Computed values

crystal, system, method, remark, standard deviation over samples of the formation energy at the most stable site (charge +1) [eV], "standard deviation over samples of the formation energy at the most stable site (charge -1, counting only the hydride at -1) [eV]"
interstitial H in amorphous In-Zn oxide (In:Zn = 2:1), "Fermi level at the conduction band minimum, against ½H2", DFT (r2SCAN), a learned potential made the glass; not checked against measurements, 0.17, 0.17